Calculated properties

harmonic transition-state theory on optB88-vdW//rev-vdW-DF2 gives *CH2CC → *CHCC + *H over W(110) (remark: the same calculation in rev-vdW-DF2 missed its lab check on barriers) a log10 of the forward rate constant in s⁻¹ at 200 °C of 4.7, a log10 of the forward rate constant in s⁻¹ at 300 °C of 6.2, a log10 of the forward rate constant in s⁻¹ at 400 °C of 7.2 and a log10 of the site-normalized backward rate constant in s⁻¹ at unit coverages, 300 °C of 3.7.
r²SCAN predicts that cleavage fracture on a (111) plane decorated with Rh_Cu substitutional defects in Cu (Fm-3m) (4.52 Rh atoms/nm² (1 per 4 primitive surface cells), charge-neutral supercell, cleaved between atomic layers 2.06 Å apart) has a cohesive stress at a rigid separation of 0.25 Å of 20.2 GPa, a cohesive stress at a rigid separation of 0.45 Å of 23.9 GPa, a cohesive stress at a rigid separation of 0.65 Å of 22.6 GPa, a cohesive stress at a rigid separation of 0.9 Å of 18.6 GPa, a cohesive stress at a rigid separation of 1.4 Å of 10.7 GPa and a cohesive stress at a rigid separation of 2.2 Å of 3.90 GPa.
r2SCAN with HSE06 band edges predicts that a H_O center in alpha-TeO2 (remark: such peaks were too low in GaN; this method missed its lab check on levels) has a PL peak position for radiative hole capture by the -1 charge state of 1.64 eV.
PBEsol predicts that adsorbed Cu cluster of size n = 3 on Si(111) whose top Si atoms each carry one H (lowest-energy structure found, unreacted with the surface) (remark: the same calculation in r2SCAN+rVV10 missed its lab check; rests on an intact structure that is metastable against reacting with the surface) has an E_f/atom, referenced to the bulk metal of 1.58 eV and a binding energy per atom relative to free atoms (positive = bound) of 2.49 eV.